DFT results

crystal  space group  system  functional  remark  result
NiCo3Si8  #12  neutral vacant Si site (site 4 of 4), 36 atoms/cell  DFT (PBEsol)  -  mean density of states in a window of roughly ±0.4 eV centred on EF 0.300 states/eV per atom
CaIrAl3Ga3  P4mm  -  LAK  -  mean density of states in a window of roughly ±0.4 eV centred on EF 0.316 states/eV per atom
Sn3PdBa3  #2  neutral H interstitial defect, 28 atoms/cell  optB88-vdW  -  mean density of states in a window of roughly ±0.4 eV centred on EF 0.567 states/eV per atom
Ti3Sn  Pm-3m  -  WC  -  mean density of states in a window of roughly ±0.4 eV centred on EF 1.518 states/eV per atom
AgCu2TiS4  I-42m  P substituting for S, 1 in 16  DFT (PBEsol)  -  mean density of states in a window of roughly ±0.4 eV centred on EF 0.427 states/eV per atom
AsS  C2/m  neutral S-on-As antisite, 36-atom cell  r2SCAN+D3(BJ)  doubtful: it relaxed to a cell whose proportions differ from the given one's by over 8%  mean density of states in a window of roughly ±0.4 eV centred on EF 0.070 states/eV per atom
Sc3ZnAl3Ge2  P31m  -  hybrid DFT (HSE06)  -  mean density of states in a window of roughly ±0.4 eV centred on EF 0.348 states/eV per atom
Ti4GaC2S  P-6m2  neutral Ti vacancy (site 1 of 2), 32-atom cell  DFT-LDA  -  mean density of states in a window of roughly ±0.4 eV centred on EF 0.395 states/eV per atom
CoRh7  #225  Ni atom occupying a Co lattice site, substitution level 1/4  MS0  not the ground state  mean density of states in a window of roughly ±0.4 eV centred on EF 1.065 states/eV per atom; near-EF spin polarization 3.55 %; net magnetic moment of the simulation cell (spin only) 11.34 μ_B; highest spin moment of any atom 2.267 μ_B
PdSr3Ba  #221  K atom occupying a Ba lattice site, substitution level 1/8  HISS  -  mean density of states in a window of roughly ±0.4 eV centred on EF 0.726 states/eV per atom
Ga2Cu3Ca2  #12  Zn atom occupying a Ga lattice site, substitution level 1/8  optB88-vdW  -  mean density of states in a window of roughly ±0.4 eV centred on EF 0.473 states/eV per atom
Rh3Ti2Mg  #123  neutral Rh on the Ti site, 24 atoms/cell  DFT (r2SCAN)  -  mean density of states in a window of roughly ±0.4 eV centred on EF 0.585 states/eV per atom
Y8CSe3S4  #166  -  HSEsol  -  mean density of states in a window of roughly ±0.4 eV centred on EF 0.286 states/eV per atom
Ag2PtRh2Pd  #12  -  DFT (PBEsol)  -  mean density of states in a window of roughly ±0.4 eV centred on EF 1.243 states/eV per atom; G_Hill 74.47 GPa; Hill-averaged Young's modulus 199.1 GPa; maximum zone-centre vibrational frequency of the computational cell 232.4 cm-1; mixing enthalpy with respect to P2/m RhPtAg and P2/m PdRhAg -1.961 meV atom⁻¹; polycrystalline Poisson's ratio ν (Hill average) 0.337
Al2In3N4As  #8  Ge atom occupying an Al lattice site (next to 1 N), substitution level 1/6  HSEsol  -  mean density of states in a window of roughly ±0.4 eV centred on EF 0.056 states/eV per atom
L12 TaCo3  Pm-3m  Be substituting for Co, 8.33% Be  TM  -  mean density of states in a window of roughly ±0.4 eV centred on EF 0.835 states/eV per atom